Calculations on a surface Al atom (bonded to 3 N; 2.1 Å below the adsorbate-free surface's top heavy atom) beside reacted GaMe3 (split into C2H6Ga (on Al and F) and CH3 (on Al)) on AlN(0001) with a 3:4 ratio of adsorbed F to top-layer Al (coverage 1.00 per nm²) with r2SCAN ΔSCF on r2SCAN+rVV10 geometries (remark: its lab check passed, but had no case like this; the slab has an unscreened polarization field; other products may be lower) yield a final-state contribution to the Al 2p3/2 core-level shift relative to the substrate peak of 0.19 eV.